Simulation summary

crystal	space group	system	theory	remark	result	experiment
TaFeTe$_2$	#156	parallel (FM) spin order	HSE06+D3(BJ)	-	DOS near E$_F$ (about ±0.4 eV) 0.300 states/eV per atom; spin polarization near E$_F$ -90.92 %; maximum local spin moment 2.104 μB	-
Ga$_7$N$_5$P$_2$	#119	under uniaxial strain of +2% in the [001] direction	DFT (LDA)	-	DOS near E$_F$ (about ±0.4 eV) 0.072 states/eV per atom	-
YFe$_2$Al$_2$	#139	moments aligned ferromagnetically	DFT-HSE06	doubtful: the cell isn't fully relaxed	DOS near E$_F$ (about ±0.4 eV) 0.563 states/eV per atom; spin polarization near E$_F$ -18.15 %; maximum local spin moment 2.754 μB	-
CdScPdNi	#216	-	AM05	-	DOS near E$_F$ (about ±0.4 eV) 0.630 states/eV per atom	-
Y$_6$N$_5$F	#12	under biaxial strain of +1% in the (001) plane	DFT-r2SCAN	-	DOS near E$_F$ (about ±0.4 eV) 0.207 states/eV per atom; total energy per atom referenced to zero strain 2.716 meV/atom; average in-plane stress (tensile positive) 3.122 GPa	-
HfZrCu$_2$Ga$_2$	#187	ordered, space group P-6m2, 25% unlike pairs	r2SCAN+rVV10	-	DOS near E$_F$ (about ±0.4 eV) 0.467 states/eV per atom	-
Sc$_4$TiMnPt$_6$	#164	-	DFT-r2SCAN	-	DOS near E$_F$ (about ±0.4 eV) 0.618 states/eV per atom; spin polarization near E$_F$ -8.06 %; maximum local spin moment 3.849 μB	-
T′-type La$_3$Ni$_2$O$_6$	-	-	AM05	-	DOS near E$_F$ (about ±0.4 eV) 0.665 states/eV per atom	-
NiPtTe$_{10}$	#12	+2% equibiaxial strain in (001), other strain components zero	DFT-HSE06	-	DOS near E$_F$ (about ±0.4 eV) 0.309 states/eV per atom	-
Y$_4$GeSe$_3$	#13	-	DFT-PBEsol	-	DOS near E$_F$ (about ±0.4 eV) 0.341 states/eV per atom	-
CaAg2CuF8	I-4	on the lattice of BaAg2CuF8	DFT-PBEsol	-	DOS near E$_F$ (about ±0.4 eV) 0.405 states/eV per atom; spin polarization near E$_F$ 16.95 %; maximum local spin moment 0.210 μB	-
Y$_3$InN$_2$	#194	pressure: 4 GPa	TM	-	DOS near E$_F$ (about ±0.4 eV) 0.372 states/eV per atom	-
FeMnCo$_2$Pd$_8$	#162	-	DFT-PBEsol	-	DOS near E$_F$ (about ±0.4 eV) 1.031 states/eV per atom; spin polarization near E$_F$ -40.43 %; maximum local spin moment 3.611 μB	-
HfMn3Ga8	P3m1	at 1.5 GPa	DFT-PBEsol	-	DOS near E$_F$ (about ±0.4 eV) 0.466 states/eV per atom; spin polarization near E$_F$ 1.41 %; maximum local spin moment 3.211 μB	-
pyrite-type MnTe2	Pa-3	-	DFT-r2SCAN	-	DOS near E$_F$ (about ±0.4 eV) 0.383 states/eV per atom; maximum local spin moment 4.402 μB	ordered moment = 5 μB (cubic, for Mn, 4.2 K)
Ir$_2$Bi$_5$O$_{12}$	#12	strained +2.25% in shear between [001] and [010]	DFT (LDA)	-	DOS near E$_F$ (about ±0.4 eV) 0.324 states/eV per atom	-